monoclinic Ge5Se7 (C2/m, #12) (+1% uniaxial strain along [100]) was studied in SevenNet-0 (machine-learned potential), where its volume equals 25.9 Å3/atom.
NaLi3Nb4O12 (Im-3m) was studied in r²SCAN+rVV10 (remark: doubtful), where its hole eff. mass (directional harmonic avg.) equals 1.580 mₑ.